Computed values

Task: estimate the PBEsol result for W4Mo3 in I4/mmm, no. 139.
Answer: K0 305 GPa

Q: What does PW91 give for nickel diarsenide (111) in Fm-3m, no. 225 (10.0 Å film)?
A: The WF is 4.7 eV.

Task: estimate the PBEsol result for Sr2HfTiO6 (100) in I4/m, no. 87 (11.2 Å film).
Answer: mean nearest-neighbour distance 2.041 Å, vertical distance between the film's topmost and bottommost nuclei 10.38 Å and minimum nearest-neighbour distance 1.760 Å

Task: estimate the PBEsol result for zinc incorporated on the gallium sublattice in Be4ReGa in F-43m, no. 216 (1 in 4).
Answer: electronic DOS in a window of about ±0.4 eV centered on the Fermi energy 0.470 states/eV per atom

Task: estimate the WC result for HfSiC2 (11-20) in R3m, no. 160 (8.3 Å film).
Answer: computed electronic band gap 0.7 eV

Task: estimate the HSE06@PBE result for beta-trisilicon tetranitride (0001) (5.8 Å film).
Answer: computed electronic band gap 3.7 eV
When bulk Si3N4 (amorphous) is measured, the band gap is 5.0 eV (stoichiometric).

Task: estimate the PBEsol result for VTaC2 in I4_1/amd, no. 141.
Answer: electronic DOS in a window of about ±0.4 eV centered on the Fermi energy 0.507 states/eV per atom

Task: estimate the PBE result for L11 PtCo (11-20) (8.1 Å film).
Answer: mean nearest-neighbour distance 2.540 Å, vertical distance between the film's topmost and bottommost nuclei 6.724 Å and minimum nearest-neighbour distance 2.449 Å